According to GGA-PBEsol, a thin film exposing the (110) face of AlCo2Ga (around 8 angstroms thick, outermost aluminum swapped out for zinc) has a magnetization M of 0.1 μ_B/atom.
At the LDA level, Mn2P2Sr (P-3m1, #164) shows a magnetization M of 0.6 μ_B/atom.